First-principles data

Task: estimate the DFT (PBE) result for tetragonal Cs5Tl4I9 in I4/mmm.
Answer: density ρ 2.88 g/cm3, ΔE vs. competing phases 59 meV atom⁻¹ and crystal binding energy relative to isolated atoms 2.42 eV atom⁻¹